When MgC₂ (space group #136) is calculated with DFT (PBEsol), the atomic volume is 12.6 A^3/atom.

We ran r2SCAN meta-GGA on a (101̄0) slab of Hf₃Ti₃Ge₂Si (space group #189) (film 6.0 angstroms in thickness) and found that its surface energy is 2.37 J m-2.

When CsMnO₆At (space group #149) is calculated with HSE06 hybrid DFT (remark: doubtful), the theoretical max. energy gap near E_F is 2.068 eV.

We ran r²SCAN+D3(BJ)-ATM on Te-site Sb (Sb_Te) in Y₂Se₂Te (space group #71) (site fraction 1/7) and found that its M_tot per cell is 1 μ_B and its largest atomic spin magnetic moment is 0.495 μ_B.

When NbMoSe₃Te (space group #31) is calculated with HSE06+D3(BJ) (remark: doubtful: it includes the strain energy of another functional's geometry), the E_f is -0.69 eV/atom.

We ran HSE06 hybrid DFT on a (001) slab of Nb₁₁W (space group #71) (film 4.9 angstroms in thickness) and found that its theoretical E_g is 0.00 eV.

When As-site P (P_As) (next to 6 Os and 3 Zr) in ZrOsAs (space group #157) (site fraction 1/9) is calculated with PET-MAD-S 1.6 (machine-learned potential), the substitution energy E_sub is -1.00 eV.

We ran DFT (PBEsol) on a (100) slab of Au₃Ag₂In₂ (space group #12) (film 9.2 angstroms in thickness) and found that its work function is 4.58 eV.

When a (101̄1) slab of Au₃In₃Sb (space group #148) (film 13.2 angstroms in thickness) is calculated with HSE06 hybrid DFT, the work function is 4.21 eV.

We ran DFT (PBEsol) on Ru₅PtAg₄Cu₄ (space group #2) and found that its atomic volume is 14.0 A^3/atom.

We ran r2SCAN meta-GGA on Te substituting for Br in a sheet of CaOBr (1 in 8) (remark: doubtful) and found that its E_vac − E_CBM is 6.06 eV.

When ordered Sr₃Si₀.₅Ge₀.₅O (space group #31) is calculated with DFT (PBEsol), the energy relative to the composition-weighted average of Sr₃SiO and Sr₃GeO in their Pnma forms is 0.025 meV/atom.

We ran BEEF-vdW on ordered LiIn₂BiSe₀.₅S₁.₅ (space group #5) (remark: doubtful) and found that its near-Fermi-level density of states (DOS, window half-width ≈ 0.4 eV) is 0.121 states/eV per atom.

We ran HSE06 hybrid DFT on β-RbSiH₃ and found that its atomic volume is 18.8 A^3/atom.

When GaTeSiAs (space group P3m1) is calculated with SevenNet-0+D3(BJ) (machine-learned potential) (remark: doubtful: it relaxed to a cell whose proportions differ from the given one's by over 8%), the E_f is -0.14 eV/atom.

When In-site Cd (Cd_In) (6-fold site) in In₃Bi₃S₈ (space group #166) (site fraction 1/6) is calculated with PET-OMAD-S (machine-learned potential), the substitution energy E_sub is -0.19 eV.

We ran HSE06 hybrid DFT on a (001) surface slab of FeAs (approx. thickness 9 Å, Sb instead of the outermost As) (remark: doubtful) and found that its work function is 4.85 eV.

We ran r²SCAN+rVV10 on Ti2WMoC3 (space group P1) and found that its near-Fermi-level density of states (DOS, window half-width ≈ 0.4 eV) is 0.347 states/eV per atom.

We ran HSE12 on a (100) surface slab of Rb₂NiSb₂ (ca. 7 Å thick, in the ordered crystal's own setting, outermost Sb sites occupied by As) and found that its theoretical minimum vertical band gap is 1.981 eV.

When AlGaSb2O8 (space group P2) is calculated with DFT (PBEsol) (remark: doubtful), the directional harmonic mean hole mass ⟨1/m_h*⟩⁻¹ is 2.368 m₀.

When Pd substituting for Be in orthorhombic BeSiN2 (space group Pna21) (1 in 8) is calculated with r²SCAN+D3(BJ)-ATM, the M_tot per cell is 2 μ_B and the largest atomic spin magnetic moment is 0.972 μ_B.

When a neutral vacant Zr site (Va_Zr) (site 1 of 2) in Zr₄SnC₂Sb (space group #187) (32-atom simulation cell, with respect to the elemental phases) is calculated with r²SCAN+SOC (remark: doubtful), the defect formation energy is 3.91 eV.

When a (112̄0) surface slab of PdAuCuSn₂ (~9 Å thick, indexed on the ordered crystal's axes) is calculated with DFT (PBEsol), the near-Fermi-level density of states (DOS, window half-width ≈ 0.2 eV) is 0.397 states/eV per atom.

We ran r2SCAN meta-GGA on Pd3Pb (space group R-3m) and found that its near-Fermi-level density of states (DOS, window half-width ≈ 0.4 eV) is 0.441 states/eV per atom.